1. diamond cubic Si (Fd-3m), Al on Si's site next to S on Si's site, charge 0, spin 1/2, about Cs symmetry, nucleus: Si with 4 Si at 2.35 to 2.36 Å, 3.66 Å from the atom with the most spin: PBEsol on HSE06 geometries (remark: the isotropic part lacks core polarization) isotropic ²⁹Si hyperfine coupling a -14.0 MHz, axial ²⁹Si hyperfine coupling b (A∥ = a + 2b) -0.93 MHz